Calculated properties

Compound & Symmetry & Theory & Result \\
\hline
CuPtLa2 & Amm2, No. 38 & DFT (r2SCAN) & field gradient Vzz (Pt) 19.8 ×10²¹ V/m²; field gradient's asymmetry (Pt) 0.59 \\
Ni2RbF6 & Fd-3m, No. 227 & r²SCAN+U & field gradient Vzz (Rb) 0.00 ×10²¹ V/m²; field gradient Vzz (Ni) -0.42 ×10²¹ V/m²; field gradient's asymmetry (Ni) 0.00; quadrupole coupling size (Ni) 1.63 MHz; highest NQR line (Ni) 0.817 MHz \\
AlIr2TiLa & I-4m2, No. 119 & DFT (r2SCAN) & field gradient Vzz (Ir) -30.8 ×10²¹ V/m²; field gradient's asymmetry (Ir) 0.81; quadrupole coupling size (Ir) 607 MHz; highest NQR line (Ir) 335 MHz \\
NiRhPt2 & P4/mmm & DFT (r2SCAN) & field gradient Vzz (Pt) -4.20 ×10²¹ V/m²; field gradient's asymmetry (Pt) 0.42 \\
HgTl2NaCl5 & Cmc2_1, No. 36 & r²SCAN+rVV10 & field gradient Vzz (Hg) -13.0 ×10²¹ V/m²; field gradient's asymmetry (Hg) 0.73 \\
IrTbSi & Pnma, No. 62 & DFT (r2SCAN) & field gradient Vzz (Ir) -13.8 ×10²¹ V/m²; field gradient's asymmetry (Ir) 0.97; quadrupole coupling size (Ir) 272 MHz; highest NQR line (Ir) 156 MHz \\
AuYRbTe3 & Cmcm, No. 63 & r²SCAN+rVV10 & field gradient Vzz (Au) -8.44 ×10²¹ V/m²; field gradient's asymmetry (Au) 0.79; quadrupole coupling size (Au) 112 MHz; highest NQR line (Au) 61.4 MHz \\
AuPt2 & I4/mmm, No. 139 & DFT (r2SCAN) & field gradient Vzz (Pt) -2.10 ×10²¹ V/m²; field gradient's asymmetry (Pt) 0.00; field gradient Vzz (Au) -1.73 ×10²¹ V/m²; field gradient's asymmetry (Au) 0.00; quadrupole coupling size (Au) 22.9 MHz; highest NQR line (Au) 11.4 MHz \\
IrCaGe & P2_1/c, No. 14 & DFT (r2SCAN) & field gradient Vzz (Ir) 18.0 ×10²¹ V/m²; field gradient's asymmetry (Ir) 0.87 \\
AuNb2Ta & Cmmm, No. 65 & DFT (r2SCAN) & field gradient Vzz (Au) -17.4 ×10²¹ V/m²; field gradient's asymmetry (Au) 0.69; quadrupole coupling size (Au) 230 MHz; highest NQR line (Au) 124 MHz \\
MgHgSe2O8 & C2/m, No. 12 & DFT (r2SCAN) & field gradient Vzz (Hg) -32.9 ×10²¹ V/m²; field gradient's asymmetry (Hg) 0.41 \\
UCoRbS3 & Cmcm, No. 63 & DFT (r2SCAN) & field gradient Vzz (Rb) 2.83 ×10²¹ V/m²; field gradient's asymmetry (Rb) 0.82; quadrupole coupling size (Rb) 9.12 MHz; highest NQR line (Rb) 5.05 MHz; field gradient Vzz (Co) 4.49 ×10²¹ V/m²; field gradient's asymmetry (Co) 0.06 \\
SnAu & P2_1/m, No. 11 & DFT (r2SCAN) & field gradient Vzz (Au) 7.06 ×10²¹ V/m²; field gradient's asymmetry (Au) 0.69; quadrupole coupling size (Au) 93.4 MHz; highest NQR line (Au) 50.2 MHz \\
GaHgTlCl4 & C2/m, No. 12 & r²SCAN+rVV10 & field gradient Vzz (Hg) -2.61 ×10²¹ V/m²; field gradient's asymmetry (Hg) 0.41; quadrupole coupling size (Hg) 24.5 MHz; highest NQR line (Hg) 12.6 MHz \\
Zn3Pt2Mg2 & C2/m, No. 12 & DFT (r2SCAN) & field gradient Vzz (Pt) -12.1 ×10²¹ V/m²; field gradient's asymmetry (Pt) 0.15 \\
Ga2Mg2Ba3 & Pbcm, No. 57 & DFT (r2SCAN) & field gradient Vzz (Mg) 2.01 ×10²¹ V/m²; field gradient's asymmetry (Mg) 0.49; quadrupole coupling size (Mg) 9.66 MHz; highest NQR line (Mg) 2.78 MHz \\
AuCu5 & Cmmm, No. 65 & DFT (r2SCAN) & field gradient Vzz (Au) -0.59 ×10²¹ V/m²; field gradient's asymmetry (Au) 0.53; quadrupole coupling size (Au) 7.80 MHz; highest NQR line (Au) 4.08 MHz \\
Hf2NiPtCu2Al2 & P-4m2 & DFT (r2SCAN) & field gradient Vzz (Pt) -1.11 ×10²¹ V/m²; field gradient's asymmetry (Pt) 0.00 \\
PtPdCaGe2 & P4/nmm, No. 129 & DFT (r2SCAN) & field gradient Vzz (Pt) -2.92 ×10²¹ V/m²; field gradient's asymmetry (Pt) 0.00 \\
AuS2Br2 & P-1, No. 2 & r²SCAN+rVV10 & field gradient Vzz (Au) -9.09 ×10²¹ V/m²; field gradient's asymmetry (Au) 0.53; quadrupole coupling size (Au) 120 MHz; highest NQR line (Au) 62.9 MHz \\
Sn4In3AuBa2 & P-4m2, No. 115 & DFT (r2SCAN) & field gradient Vzz (Au) -5.28 ×10²¹ V/m²; field gradient's asymmetry (Au) 0.00 \\
IrCa2C2 & P-3m1, No. 164 & DFT (r2SCAN) & field gradient Vzz (Ir) -66.9 ×10²¹ V/m²; field gradient's asymmetry (Ir) 0.00 \\
ScAuSrTe3 & Pnma, No. 62 & r²SCAN+rVV10 & field gradient Vzz (Au) 5.00 ×10²¹ V/m²; field gradient's asymmetry (Au) 0.12 \\
OsLi8O6 & P-1, No. 2 & DFT (r2SCAN) & field gradient Vzz (Os) 24.9 ×10²¹ V/m²; field gradient's asymmetry (Os) 0.45; quadrupole coupling size (Os) 517 MHz; highest NQR line (Os) 267 MHz \\
In4PtRhBa2 & Amm2, No. 38 & DFT (r2SCAN) & field gradient Vzz (Pt) 24.4 ×10²¹ V/m²; field gradient's asymmetry (Pt) 0.12 \\
ZnAuCuRh & Pmmm, No. 47 & DFT (r2SCAN) & field gradient Vzz (Au) 20.8 ×10²¹ V/m²; field gradient's asymmetry (Au) 0.29; quadrupole coupling size (Au) 276 MHz; highest NQR line (Au) 140 MHz \\
Sc2HfCuAu2Zn3 & Amm2 & DFT (r2SCAN) & field gradient Vzz (Au) 24.6 ×10²¹ V/m²; field gradient's asymmetry (Au) 0.49; quadrupole coupling size (Au) 326 MHz; highest NQR line (Au) 169 MHz \\
Hg2K2TeO6 & C2/m, No. 12 & DFT (r2SCAN) & field gradient Vzz (Hg) 30.5 ×10²¹ V/m²; field gradient's asymmetry (Hg) 0.36 \\
AuRh2La2 & P4/mbm, No. 127 & DFT (r2SCAN) & field gradient Vzz (Au) 33.8 ×10²¹ V/m²; field gradient's asymmetry (Au) 0.00; quadrupole coupling size (Au) 447 MHz; highest NQR line (Au) 224 MHz \\
Ga2PtNiSr & P4/nmm, No. 129 & DFT (r2SCAN) & field gradient Vzz (Pt) -8.85 ×10²¹ V/m²; field gradient's asymmetry (Pt) 0.00 \\
PtRhNi4 & P4/mmm, No. 123 & DFT (r2SCAN) & field gradient Vzz (Pt) 8.78 ×10²¹ V/m²; field gradient's asymmetry (Pt) 0.00 \\
Ba2CaPt2 & P4/mbm & DFT (r2SCAN) & field gradient Vzz (Pt) -7.44 ×10²¹ V/m²; field gradient's asymmetry (Pt) 0.73 \\